DFT results

LaCl<sub>3</sub> (10-10), reaction LaH2* + Cl* → La vacancy + LaH2Cl(g) at a top La atom (originally bonded to 8 Cl), 1.96 nm² cell by ωB97M-V//r2SCAN+rVV10 (remark: not checked against measurements) => E<sub>des</sub> of the etch product 5.63 eV
HfO2 [Pca21], Y on Hf's site next to a vacancy of O, charge +2, spin 1/2, on the O site with 3 Hf at a mean 2.10 Å, about C1 symmetry, nucleus: Hf with 7 O at 2.01 to 2.25 Å, 3.09 Å from the atom with the most spin by PBEsol on HSE06 geometries (remark: the electron may be partly the host's own) => Voronoi atomic spin population ρ -0.005 electrons